First-principles data

r²SCAN on HSE06 geometries predicts that the (W_Hf + Ba_Hf) complex in m-HfO₂ (charge +1, spin 1/2, about C1 symmetry, nucleus: Hf with 7 O at 2.00 to 2.79 Å, 2.79 Å from the atom with the most spin) (remark: a lower, rearranged state exists; the isotropic part lacks core polarization) has a Hf-177 isotropic HFCC of -13.7 MHz and a ¹⁷⁷Hf anisotropic hyperfine parameter b (A∥ = a + 2b) of 0.29 MHz.